Computed values

| Formula | Functional | Remark | Hirshfeld (stockholder) charge of ruthenium in the product [e] |
|---|---|---|---|
| the gas-phase oxidative addition Ru(CH2CHCH2)2 + CH4 → RuH(CH2CHCH2)2(CH3) | ωB97X-D3(BJ) | a species has a lower, rearranged form | 0.36 |
| vapor-phase H2S addition to RuOF4 producing Ru(OH)(SH)F4 | ωB97X-D3(BJ) | spin-contaminated | 0.84 |